| Crystal | Case | Theory | Remark | Arrhenius activation energy E_a with the adsorbed state as initial state, T = 250 °C [eV] | log10(k/s⁻¹) from the adsorbed state at 250 °C | log10 of the reactive sticking coefficient at 250 °C |
|---|---|---|---|---|---|---|
| amorphous HfO2 with 6.7 OH per 100 Å² of surface | reaction Hf(NMe2)4 → HfC8H24N4(H)* (in which the surface's O-H bond parts, with what it took from the surface in brackets; Hf(NMe2)4 = tetrakis(dimethylamido)hafnium) at a full inhibitor layer of benzotriazole (bound by benzotriazole + OH* → C6H4N3* + H2O; 4.2 per nm²), 1.19 nm² supercell, gas pressure 10 Pa | transition-state theory on rev-vdW-DF2//r2SCAN+rVV10 | not checked against measurements; one patch of a glass that a learned potential made; the inhibitors move aside, over an unknown barrier; with estimated vibrations | 2.53 | -14.5 | -27.7 |